compound  space group  system  method  remark  result
SiH<sub>2</sub>Cl<sub>2</sub>* → SiHCl<sub>2</sub>* + H* over RuSi(110) in the CsCl structure type, Ru/Si-terminated, carrying 2.1 TMM/nm²  -  0.97 nm² cell, tmm: trimethylenemethane  harmonic transition-state theory on r²SCAN+rVV10//rev-vdW-DF2  the same calculation in rev-vdW-DF2 missed its lab check on clean surfaces' barriers; the surface itself rearranges; the layer rearranges into a higher form than its reference, and a lower one may exist; an adsorbed state may be short-lived; it may split as it lands  log10 of the forward rate constant in s⁻¹ (200 °C) 10.8; log10 of the forward rate constant in s⁻¹ (300 °C) 11.2; log10 of the forward rate constant in s⁻¹ (400 °C) 11.6
Mo((CH<sub>3</sub>)<sub>3</sub>CN)2(NH<sub>3</sub>)(ads) → Mo((CH<sub>3</sub>)<sub>3</sub>CN)2(ads) + NH<sub>3</sub>(ads) on the Mo/N-terminated β-Mo<sub>2</sub>N(001) surface  -  -  r²SCAN+rVV10//rev-vdW-DF2  the same calculation in rev-vdW-DF2 missed its lab check; the program warned about an electronic state  activation barrier from the adsorbed reactant 0.26 eV
the reaction Ni(dmap)* + H* → Ni* + Hdmap* on Ni/Si-terminated NiSi(010) (axes b < a < c)  -  Hdmap: 1-dimethylamino-2-propanol, dmap: 1-dimethylamino-2-propoxide  RPBE//rev-vdW-DF2  only an estimate, as no saddle converged  activation barrier from the separately adsorbed reactants 1.69 eV
C-type yttrium(III) oxide  -  Si<sub>Y</sub> center, charge 0, spin 1/2, on the Y site with 6 O at a mean 2.28 Å, about C1 symmetry, nucleus: Si with 4 O at 1.66 to 1.69 Å, part of the defect, 3.77 Å from the atom with the most spin  HSE06 hybrid DFT  this charge is never the stable one; the isotropic part lacks core polarization  principal ²⁹Si hyperfine value (smallest in size) -22.9 MHz; principal ²⁹Si hyperfine value (middle in size) -23.1 MHz; principal ²⁹Si hyperfine value (largest in size) -25.3 MHz
polar orthorhombic (Pca21) ZrO<sub>2</sub>  -  (101) film, +2% biaxial strain, lowest-barrier unconstrained switching path found, 32 f.u.  r²SCAN+rVV10  -  volume per cation site (at the transition state) 34.45 Å³; theoretical band gap (at the transition state) 4.54 eV
clean β-Ga<sub>2</sub>O<sub>3</sub>(010) slab  -  surface Ga atom (bonded to 4 O, and to Cl of the adsorbate; 0.3 Å below the adsorbate-free surface's top heavy atom) beside reacted HfCl4 (split into Cl3Hf (on Ga and O) and Cl (on Ga)), coverage 0.73 × 10¹⁴ cm⁻²  r²SCAN ΔSCF on r²SCAN+rVV10 geometries  its lab check passed, but had no case like this; the surface is metastable, as it has a lower form; its calibration, in a metal, may not carry over; other products may be lower  core-level Ga 2p3/2 binding energy (from the vacuum level of the adsorbate-free surface, calibrated to one measured line) 1123.25 eV
amorphous Ga-Zn oxide (Ga:Zn = 1:5)  -  O atom (bonded to 4 Zn; 3.66 Å from the defect) at interstitial H (charge -1; as a hydroxyl; nearest metals Zn at 2.2 Å, Zn at 2.3 Å, Zn at 2.3 Å, Zn at 2.4 Å and Zn at 2.5 Å)  LAK on r²SCAN geometries  such values missed their lab check; a learned potential made the glass; it may ionize in a larger cell; metals trap two of the electrons, and in HSE06 such forms are almost never as stable as charge +1  quadrupole coupling C_Q of ¹⁷O 2.00 MHz
amorphous SiO<sub>2</sub> with 4.1 OH/nm²  -  reaction O-H* + O-Sb(NMe2)2* → (O)2Sb(NMe2)* + HNMe2 (later ligand exchange; following O-H* + Sb(NMe2)3 → O-Sb(NMe2)2* + HNMe2; the grafted Sb is bonded to one O of the surface), surface supercell of 1.45 nm²  RPBE//r²SCAN+rVV10  not checked against measurements; one patch of a glass that a learned potential made  reaction energy (to the separated products, at the best site found) -0.21 eV
c-elemental silicon  -  Bi<sub>Si</sub>-Bi<sub>Si</sub> pair, total spin moment of 1 μB in the +1 charge state and 0 μB in the 0 charge state  HSE06 hybrid DFT  one charge is never the lowest (negative U); it has rearranged away from the named sites; the pair isn't bound at some charges; one vibration describes it poorly; from an extrapolated curve; such values missed their lab check  Huang Rhys factor (charge 0, from the geometry of charge +1) 43
the product complex of the gas-phase protolysis RuF5 + H2O2 → Ru(OOH)F4 + HF  -  quartet  r²SCAN-D4//ωB97X-D3(BJ)  not checked against measurements  enthalpy at 298 K relative to the separated reactants -109.4 kJ/mol
near-interface B_C in SiO<sub>2</sub>/4H-SiC (polar faces)  -  3.8 Å inside 4H-SiC from interface 1, SiO<sub>2</sub>/4H-SiC on the (0001) Si face  HISS  one site in one model; the same calculation in HSE06 missed its lab check  transition level above valence band of 4H-SiC (+1/0) 0.17 eV; transition level above valence band of 4H-SiC (0/-1) 0.85 eV
product complex of the gas-phase ligand exchange WO2Cl2 + Al(N(CH3)2)3 → WO2(N(CH3)2)Cl + Al(N(CH3)2)2Cl  -  calculated as a singlet  ωB97X-D3(BJ)  -  entropy at 298 K and 1 bar relative to the separated reactants -186.2 J/(mol K); W-N distance (additional bond between the two reactants) 2.20 Å; W-N Mayer bond order (additional bond between the two reactants) 0.60; O-Al distance (additional bond between the two reactants) 1.80 Å; O-Al Mayer bond order (additional bond between the two reactants) 0.81; total Hirshfeld charge on the first reactant's atoms -0.30 e
reaction Rh(C2H4)2(acac)* → Rh(CH3C(O)CHC(CH2)O)(C2H4)2* + H* on Rh(211) precovered with 7.9 O per nm²  -  1.78 nm² cell, acac: acetylacetonate  harmonic transition-state theory on rev-vdW-DF2  this method missed its lab check on clean surfaces' barriers; the surface itself rearranges; may be too fast, as any rise to the separated fragments isn't counted  log10 of the forward rate constant in s⁻¹ (200 °C) -2.4; log10 of the forward rate constant in s⁻¹ (300 °C) 0.2; log10 of the forward rate constant in s⁻¹ (400 °C) 2.0
the aqueous cleavage of the Si-O bond of Si(C(CH3)3)(OH)2-OSiH3 (a cluster model of a low-k film or a silane's monolayer) by H3PO4  -  3 further explicit waters, etchant at 1 mol/L, associative path  ωB97M-V/C-PCM//B3LYP-D4  this method missed its lab check  Gibbs energy barrier at 25 °C (largest rise from the reactants or any minimum reached first) 103.2 kJ/mol; log10 of the Eyring rate per bond in s⁻¹ (25 °C, 1 mol/L of etchant) -5.3
CuAl2  I4/mcm  free-standing 0.99 nm thick (110) film, 9 atomic layers, both faces Al-terminated and cut 1.35 Å above the next Al layer, with 4.9 Cl atoms/nm² adsorbed in an ordered layer on the top face, 300 K, current along [001], by projection on atomic spheres  r2SCAN meta-GGA  -  share of the ballistic conductance (on the adsorbed Cl) 2.4 %; share of the ballistic conductance (layer 1 from the top, Al) 6.8 %; share of the ballistic conductance (layer 2 from the top, Al) 4.4 %; share of the ballistic conductance (layer 3 from the top, Cu) 22.9 %; share of the ballistic conductance (layer 4 from the top, Al) 5.5 %; share of the ballistic conductance (layer 5 from the top, Al) 9.6 %
cubic BAs  F-43m  Si on As's site next to Si on B's site, in its lowest form at each charge  DD-r²SCAN  not checked against measurements  relaxation volume (charge 0) 11.6 Å³; slope of the formation energy with tensile biaxial strain in the (001) plane (charge 0) -161 meV/%; slope of the formation energy with tensile strain under uniaxial stress along [110] (charge 0, minimum over orientations) -83 meV/%; slope of the formation energy with tensile strain under uniaxial stress along [110] (charge 0, maximum over orientations) -75 meV/%